Calculated properties

Calculations on CoNi2GeAl2 (P4mm) (-2.4% uniaxial strain along [110]) with PET-OMat-S (machine-learned potential) yield a strain energy per atom of 3.297 meV per atom and a uniaxial tensile stress (negative in compression) of -3.568 GPa.
Calculations on ordered In0.25Ga0.75N (P3m1, #156) (-3% uniaxial strain along [0001]) with GFN1-xTB (tight binding) yield a strain energy per atom of 6.544 meV per atom and a uniaxial tensile stress (negative in compression) of -4.973 GPa.
Calculations on Hg2Cd2SeSTe2 (Pmm2, #25) (+0.5% biaxial strain in the (001) plane) with LDA yield a strain energy per atom of 0.173 meV per atom and an average of the two in-plane principal stresses (tension taken as positive) of 0.219 GPa.
Calculations on TiVO4 (Cmmm, #65) (+2.4% biaxial strain in the (100) plane) with PET-OMat-S (machine-learned potential) yield a strain energy per atom of 19.45 meV per atom and an average of the two in-plane principal stresses (tension taken as positive) of 11.72 GPa.
Calculations on InGa2N3 (I-4m2, #119) (+2% biaxial strain in the (001) plane) with r2SCAN yield a strain energy per atom of 6.562 meV per atom and an average of the two in-plane principal stresses (tension taken as positive) of 4.037 GPa.
With MACE-MPA-0+D3(BJ) (machine-learned potential), we obtain for Sr2HfTiO6 (P4/mmm, #123) (+2.4% uniaxial strain along [001]) a strain energy per atom of 6.565 meV per atom and a uniaxial tensile stress (negative in compression) of 6.533 GPa.
With Stillinger-Weber (force field), we obtain for CdS (cadmium sulfide) (P3m1, #156) (+1.5% biaxial strain in the (0001) plane) a strain energy per atom of 4.705 meV per atom and an average of the two in-plane principal stresses (tension taken as positive) of 1.982 GPa.
With r2SCAN, we obtain for Sn2ZrTiO6 (Pmm2, #25) (-1.5% uniaxial strain along [010]) a strain energy per atom of 1.295 meV per atom and a uniaxial tensile stress (negative in compression) of -1.971 GPa.
Calculations on wurtzite aluminum nitride (P6_3mc, #186) (-1.5% biaxial strain in the (0001) plane) with PBEsol yield a strain energy per atom of 7.356 meV per atom and an average of the two in-plane principal stresses (tension taken as positive) of -7.159 GPa.
Calculations on Ag2InN2I (I-4m2, #119) (+1% biaxial strain in the (001) plane) with SevenNet-0 (machine-learned potential) yield a strain energy per atom of 1.378 meV per atom and an average of the two in-plane principal stresses (tension taken as positive) of 1.204 GPa.
Calculations on Co2AgCu (P2/m, #10) (+0.75% biaxial strain in the (001) plane) with PET-OMat-S (machine-learned potential) yield a strain energy per atom of 1.458 meV per atom and an average of the two in-plane principal stresses (tension taken as positive) of 2.362 GPa.
Calculations on Zr2InB (P6_3/mmc, #194) (+3% shear strain between [11-20] and [1-100]) with MACE-MPA-0 (machine-learned potential) yield a strain energy per atom of 1.869 meV per atom and a τ of 1.041 GPa.
With PBE, we obtain for a sheet of BiInSe3 (+0.8% biaxial strain in its plane) a strain energy per atom of 0.994 meV per atom and an average in-plane stress (tensile positive) of 0.676 N/m.
With MACE-MPA-0 (machine-learned potential), we obtain for CrMnO4 (P2_1/m, #11) (+0.8% uniaxial strain along [001]) a strain energy per atom of 0.330 meV per atom and a uniaxial tensile stress (negative in compression) of 1.192 GPa.
With PBE, we obtain for CuAu-ordered Ga0.5Al0.5N (P-4m2, #115) (-1.5% biaxial strain in the (110) plane, other dimensions held) a strain energy per atom of 6.762 meV per atom and an average of the two in-plane principal stresses (tension taken as positive) of -6.492 GPa.
With PBE+D4, we obtain for KLiSe (P4/nmm, #129) (-0.8% uniaxial strain along [100]) a strain energy per atom of 0.218 meV per atom and a uniaxial tensile stress (negative in compression) of -0.365 GPa.
With PET-OMat-S (machine-learned potential), we obtain for MgZn4S5 (R3m) (+1.5% biaxial strain in the (0001) plane) a strain energy per atom of 3.840 meV per atom and an average of the two in-plane principal stresses (tension taken as positive) of 1.922 GPa.
Calculations on GeSi2N4 (P2_1/m, #11) (-0.8% biaxial strain in the (001) plane) with PET-MAD-S 1.6 (machine-learned potential) yield a strain energy per atom of 1.848 meV per atom and an average of the two in-plane principal stresses (tension taken as positive) of -3.448 GPa.
Calculations on Li12Mn4SO11 (Amm2) (+2% biaxial strain in the (010) plane) with PET-OMat-S (machine-learned potential) (remark: not the ground state) yield a strain energy per atom of 4.545 meV per atom and an average of the two in-plane principal stresses (tension taken as positive) of 3.118 GPa.
Calculations on Na2TaNbO6 (R3) (+2% biaxial strain in the (0001) plane) with LDA yield a strain energy per atom of 8.967 meV per atom and an average of the two in-plane principal stresses (tension taken as positive) of 5.948 GPa.
With Stillinger-Weber (force field), we obtain for Zn6SeTe5 (P3m1) (-1% uniaxial strain along [1-100]) a strain energy per atom of 0.548 meV per atom and a uniaxial tensile stress (negative in compression) of -0.649 GPa.
With PBE+D3(BJ), we obtain for Bi2Sb2S3Se3 (R3m) (+1.5% uniaxial strain along [1-100]) a strain energy per atom of 1.167 meV per atom and a uniaxial tensile stress (negative in compression) of 0.979 GPa.
With rigid-ion Morse (force field), we obtain for Ba2ZrTiO6 (Fm-3m, #225) (-1.5% uniaxial strain along [111]) a strain energy per atom of 2.551 meV per atom and a uniaxial tensile stress (negative in compression) of -3.982 GPa.
Calculations on ScAlO3 (scandium aluminate) (C2/m, #12) (+1.5% biaxial strain in the (001) plane) with LDA yield a strain energy per atom of 4.628 meV per atom and an average of the two in-plane principal stresses (tension taken as positive) of 5.122 GPa.